tetragonal V4MoFe (P4/mmm) was studied in r2SCAN, where its position of the reflectivity dip equals 430 nm and its reflectance at the local minimum of the reflection spectrum equals 55 %. Within r2SCAN, orthorhombic HfTaMo (Imma) is found to have a position of the reflectivity dip of 720 nm and a reflectance at the local minimum of the reflection spectrum of 57 %. Within r2SCAN+rVV10, tetragonal La2Pd2Bi (P4/mbm) is found to have a position of the reflectivity dip of 490 nm and a reflectance at the local minimum of the reflection spectrum of 42 %. Within r2SCAN, tetragonal SrMgAuSn2 (I-4m2) is found to have a position of the reflectivity dip of 610 nm and a reflectance at the local minimum of the reflection spectrum of 45 %. cubic Y4MgIr (F-43m) was studied in r2SCAN, where its position of the reflectivity dip equals 620 nm and its reflectance at the local minimum of the reflection spectrum equals 53 %. Within r2SCAN, Co3Ge (Cmcm) is found to have a position of the reflectivity dip of 640 nm and a reflectance at the local minimum of the reflection spectrum of 53 %. Within r2SCAN+rVV10, Fr2TlBr4 (I4/mmm) is found to have a position of the reflectivity dip of 460 nm and a reflectance at the local minimum of the reflection spectrum of 7 %. Within r2SCAN, tetragonal Rh2AuSn2 (P4/mbm) is found to have a position of the reflectivity dip of 670 nm and a reflectance at the local minimum of the reflection spectrum of 43 %. monoclinic Hf4PdCuP2 (Pm) was studied in r2SCAN, where its position of the reflectivity dip equals 500 nm and its reflectance at the local minimum of the reflection spectrum equals 39 %. Ba2Mg4Ga3Al (P-4m2) was studied in r2SCAN, where its position of the reflectivity dip equals 700 nm and its reflectance at the local minimum of the reflection spectrum equals 42 %. tetragonal Nb6RuZn (I4/mmm) was studied in r2SCAN, where its position of the reflectivity dip equals 600 nm and its reflectance at the local minimum of the reflection spectrum equals 61 %. Within r2SCAN, orthorhombic BaMgAg (Pnma) is found to have a position of the reflectivity dip of 460 nm and a reflectance at the local minimum of the reflection spectrum of 52 %.